First-principles data

| crystal | space group | theory | lowest optical phonon at the zone centre (negative if imaginary) [cm⁻¹] |
|---|---|---|---|
| ordered Cd0.125Mg0.875S0.75Te0.25 | P3m1 | PET-OMat-S (machine-learned potential) | 21.79 |
| TiSi3C4 | R3m | PET-OMAD-S+D3(BJ) (machine-learned potential) | 104.3 |
| C7Hf5Zr2 | I4/mmm | PET-OMAD-S (machine-learned potential) | 62.69 |
| Pb2Se3Sn | Immm | DFT-LDA | 37.54 |